Within SCAN, HgGa4As4Se in R3m (remark: doubtful: it includes the strain energy of another functional's geometry) is found to have a ΔEf of -0.3 eV per atom. Within r2SCAN, VNi7 in P-6m2 is found to have a ΔEf of 0.0 eV per atom.